Compound & Symmetry & Theory & Result \\
\hline
V$_2$O$_3$F & Amm2, No. 38 & r2SCAN+U & maximum local moment m$_{max}$ 1.46 μ_B; saturation magnetisation μ_0M_s 0.56 T; energetic preference for ferromagnetism over the lowest-lying alternative ordering 19.9 meV per magnetic atom \\
Zr$_2$TiVO$_8$ & I$\bar{4}$2m, No. 121 & r²SCAN & formation energy per atom -3.24 eV/atom \\
RbCuFeF7 & Amm2 & r2SCAN+U & calculated density 4.05 g/cc; E$_{hull}$ (compound itself excluded from the hull) 3 meV per atom \\
NiCoTe$_2$ & P$\bar{3}$m1, No. 164 & GGA-PBE & V/N 18.1 Å³ per atom \\